Simulation summary

L10 IrMn (P4/mmm) / PBEsol+DMFT / largest paramagnetic-state d-shell local moment at long times 3.046 μ_B / max. d-shell μ<sub>inst</sub> 3.344 μ_B
Y3Ru2Ga (P4/mmm) / PBEsol+DMFT / largest paramagnetic-state d-shell local moment at long times 0.084 μ_B / max. d-shell μ<sub>inst</sub> 1.451 μ_B / effective mass enhancement 1.060
Li1 Rh1 Sn1 Zr1 (F-43m) / PBEsol+DMFT / largest paramagnetic-state d-shell local moment at long times 0.047 μ_B / max. d-shell μ<sub>inst</sub> 1.188 μ_B
Cl6 Fe1 H1 (C2/m), P = 2 GPa / PBEsol+DMFT / largest paramagnetic-state d-shell local moment at long times 3.142 μ_B / max. d-shell μ<sub>inst</sub> 3.384 μ_B
L10 NiFe, uniaxial [100] strain of +3%, laterally clamped / PBEsol+DMFT / largest paramagnetic-state d-shell local moment at long times 2.337 μ_B / max. d-shell μ<sub>inst</sub> 2.642 μ_B
ordered CaMnSn<sub>0.75</sub>Ge<sub>0.25</sub> (I4mm) / PBEsol+DMFT (remark: not the ground state) / largest paramagnetic-state d-shell local moment at long times 3.362 μ_B / max. d-shell μ<sub>inst</sub> 3.533 μ_B
Al1 C2 Ti1 (P-6m2) / PBEsol+DMFT / largest paramagnetic-state d-shell local moment at long times 0.000 μ_B / max. d-shell μ<sub>inst</sub> 1.457 μ_B / effective mass enhancement 1.010
Ru3 Si1 (Fm-3m) / PBEsol+DMFT / largest paramagnetic-state d-shell local moment at long times 0.727 μ_B / max. d-shell μ<sub>inst</sub> 1.682 μ_B / effective mass enhancement 1.565